{"formula": "ordered Mg₀.₅Zn₀.₅O", "sg": "P-4m2", "case": "neutral O vacancy (VO), 32-atom cell, μi = μi(pure element)", "xc": "MACE-MPA-0 (machine-learned potential)", "ΔEf [eV]": 5.32}
{"formula": "GeSi₂N₄ (010)", "sg": "P2₁/m", "case": "4.4 Å thin film", "xc": "revPBE", "ionization potential [eV]": 5.78}
{"formula": "cubic GeTe (100)", "sg": "Fm-3m", "case": "18.0 Å thin film", "xc": "rVV10", "remark": "doubtful: it includes the strain energy of another functional's geometry", "surface energy per unit area [J m-2]": 0.31}
{"formula": "Pb2ZnO3", "sg": "P4mm", "case": "In substituting for Pb (site 3 of 4), 25% In", "xc": "PBE0", "remark": "doubtful", "calculated largest energy gap near the Fermi level [eV]": 1.043}
{"formula": "ordered Cd₀.₅Zn₀.₅O (100)", "sg": "Pmn2₁", "case": "10.2 Å thin film", "xc": "HSE06@PBE", "calculated lowest direct bandgap [eV]": 2.170}
{"formula": "ordered Sc₀.₅Al₀.₅N (11-20)", "sg": "R-3m", "case": "9.1 Å thin film", "xc": "BLYP", "remark": "doubtful: it includes the strain energy of another functional's geometry", "surface energy per unit area [J m-2]": 2.32}
{"formula": "Si", "sg": "C2/m", "xc": "HSE06@PBE", "calculated lowest direct bandgap [eV]": 1.100, "measured": "Si (diamond, Fd-3m): smallest direct gap 3.45 eV (single crystal, onset of direct transitions)"}
{"formula": "CrO3", "sg": "Ama2", "case": "neutral O vacancy (site 1 of 3), 32-atom cell", "xc": "r²SCAN", "cell spin magnetic moment [Bohr magnetons]": 2, "maximum site-projected spin moment [Bohr magnetons]": 0.859}
{"formula": "cubic ZnTe (110)", "case": "6.4 Å thin film", "xc": "GGA-PBEsol", "surface energy per unit area [J m-2]": 0.35, "measured": "surface energy 0.56 J/m² ((110) face, fracture energy, fracture experiments)"}
{"formula": "CsCl-type ScCd (110)", "case": "14.8 Å thin film", "xc": "GGA-PBEsol", "E_vac − EF [eV]": 3.95}
{"formula": "ordered Zr₀.₇₅Ti₀.₂₅O₂", "sg": "I-42m", "case": "neutral Zr vacancy (VZr) (8-fold site), 24-atom supercell", "xc": "GGA-PBE", "remark": "doubtful", "cell spin magnetic moment [Bohr magnetons]": 4, "maximum site-projected spin moment [Bohr magnetons]": 0.441}
{"formula": "Ru₃Cu", "sg": "P-6m2", "xc": "PET-OMAD-S (machine-learned potential)", "E_f [eV per atom]": 0.13}
{"formula": "pyrite IrTe₂", "case": "neutral Te antisite on the Ir site (TeIr), 24-atom supercell", "xc": "optB88-vdW", "electronic DOS in a window of about ±0.4 eV centered on the Fermi energy [states/eV per atom]": 0.607}
{"formula": "β-GaAlO₃", "sg": "C2/m", "case": "N substitutional on O (NO) (next to 3 Al and 1 Ga), with 8.33% nitrogen", "xc": "GGA-PBE", "a [Å]": 12.28, "unit-cell edge length b [Å]": 3.005, "lattice constant c [Å]": 5.808, "average distance from the impurity site to the 4 nearest atoms [Å]": 2.019, "change in cell volume per atom [%]": 1.499}
{"formula": "Cd2HgSeTe2", "sg": "P3m1", "xc": "r²SCAN", "a [Å]": 4.549, "lattice constant c [Å]": 11.11}
{"formula": "HfS₂", "sg": "P6₃mc", "case": "ultrathin sheet, 1-layer", "xc": "PBE+D3(BJ)", "E_f [eV per atom]": -1.61}
{"formula": "BiSbSe₂S", "sg": "R3m", "xc": "r2SCAN+D3(BJ)", "effective mass of electrons [m0]": 0.24}
{"formula": "CoNiSi₄ (100)", "sg": "C2/m", "case": "12.3 Å thin film", "xc": "GGA-PBE", "remark": "doubtful: it includes the strain energy of another functional's geometry", "surface energy per unit area [J m-2]": 1.34}
{"formula": "ZrSi₂ (001)", "sg": "Cmcm", "case": "3.7 Å thin film", "xc": "AM05", "E_vac − EF [eV]": 3.98, "measured": "ZrSi2 (Cmcm): work function 3.9 eV (approximate mid-value of reported values)"}
{"formula": "Bi₂Sb₂SeTe₅", "sg": "Cm", "case": "ultrathin sheet, 1-layer", "xc": "HSE06@PBE", "calculated bandgap energy [eV]": 1.10}
{"formula": "Hf₂Zr₂Nb₂C₃N₃", "sg": "Pm", "xc": "GGA-PBEsol", "E_f [eV per atom]": -1.38}
{"formula": "AlB₅N₆", "sg": "Cm", "case": "ultrathin sheet, 1-layer", "xc": "HSE06@PBE", "calculated lowest direct bandgap [eV]": 4.691}
{"formula": "rhombohedral B4C", "sg": "R-3m", "case": "Ga substituting for C (2-fold site), 1 in 12", "xc": "rev-vdW-DF2", "remark": "doubtful", "cell spin magnetic moment [Bohr magnetons]": 0.023, "maximum site-projected spin moment [Bohr magnetons]": 0.003}
{"formula": "Ti₄CrFe₂Ni (11-20)", "sg": "R3m", "case": "8.5 Å thin film", "xc": "r2SCAN+rVV10", "remark": "doubtful: it includes the strain energy of another functional's geometry", "surface energy per unit area [J m-2]": 2.90}